1. NiAs-type SnCu, (10-10) surface, slab thickness = 3.6 Å: GGA-PBEsol ⟨d_NN⟩ 2.531 angstrom, film thickness (nucleus to nucleus) 1.807 angstrom, shortest interatomic distance 2.490 angstrom
2. MnNi4 (space group I4/mmm, tetragonal), (110) surface, slab thickness = 6.9 Å: GGA-PBEsol (remark: doubtful) ⟨d_NN⟩ 2.336 angstrom, film thickness (nucleus to nucleus) 5.087 angstrom, shortest interatomic distance 2.212 angstrom
3. zincblende ZnO, (110) surface, slab thickness = 4.8 Å: GGA-PBEsol ⟨d_NN⟩ 1.886 angstrom, film thickness (nucleus to nucleus) 3.244 angstrom, shortest interatomic distance 1.850 angstrom
4. MgAgAs-type ScAuSn, (110) surface, slab thickness = 6.9 Å: GGA-PBE ⟨d_NN⟩ 2.799 angstrom, film thickness (nucleus to nucleus) 5.151 angstrom, shortest interatomic distance 2.728 angstrom